First-principles data

| compound | symmetry | case | functional | remark | mean transverse strain [%] |
|---|---|---|---|---|---|
| AlNiCo | I4mm | +3% axial strain in the [110] direction | GGA-PBE | - | -0.886 |
| MnFeNi6 | P4/mmm | +2% uniaxial strain along [001] | DFT-LDA | - | -0.687 |
| SrRuO3 | I4/mcm | +3% uniaxial strain along [110] | GGA-PBE | - | -0.731 |
| AgTi2 | I4/mmm | -1.5% axial strain in the [110] direction | DFT-LDA | - | 0.614 |
| stannite SnMnCu2S4 | - | -0.75% axial strain in the [100] direction | GGA-PBE | doubtful | 0.291 |
| hcp Rh | P63/mmc | -0.5% uniaxial strain along [0001] | GGA-PBE | - | 0.160 |
| beta-quartz SiO2 | - | +3% axial strain in the [1-100] direction | GGA-PBEsol | - | -0.991 |
| Sn2In2Cu | C2/c | -1.5% axial strain in the [010] direction | GGA-PBEsol | doubtful | 0.227 |
| BiTaO4 | I41/amd | -3% uniaxial strain along [001] | GGA-PBEsol | - | 1.000 |
| ordered Ba0.5Sr0.5O10 | P422 | +1% axial strain in the [110] direction | PBE+D3(BJ) | - | -0.348 |
| ordered Hf0.2Ti0.8N | I4/m | +3% axial strain in the [001] direction | r²SCAN | - | -0.483 |
| Li2TaNbO6 | R3 | -1.5% uniaxial strain along [11-20] | GGA-PBEsol | - | 0.345 |
| CuNi2Co | R3m | -2.4% axial strain in the [11-20] direction | GGA-PBE | - | 0.686 |
| chalcopyrite MgSiP2 | - | +1.6% axial strain in the [001] direction | GGA-PBEsol | - | -0.582 |
| In3Al2BN6 | P31m | +0.5% uniaxial strain along [0001] | GGA-PBE | - | -0.128 |
| VTiTa3C5 | I4mm | +1.5% axial strain in the [001] direction | GGA-PBE | - | -0.223 |